r2SCAN+rVV10 predicts that the reaction O-Sn(NMe2)3* + H2O + H2O → O-Sn(NMe2)2(OH)* + HNMe2 + H2O (co-reactant's ligand exchange; following O-H* + Sn(NMe2)4 → O-Sn(NMe2)3* + HNMe2; the grafted Sn is bonded to one O of the surface) on α-cristobalite SiO2(101) with single silanols (one OH per surface Si) at 4.9 per nm² (1.63 nm² simulation cell) has a d(H–O) at the TS (bond formed) of 1.37 Å, a d(H–N) at the TS (bond formed) of 1.33 Å, a d(Sn–O) at the TS (bond formed) of 2.30 Å, a TS bond length of the shorter of the two O–H bonds that are cleaved of 1.08 Å, a transition-state interatomic distance of the O–H bond broken in the reaction, larger of two values of 1.18 Å and a TS bond length of the Sn–N bond that is cleaved of 2.13 Å.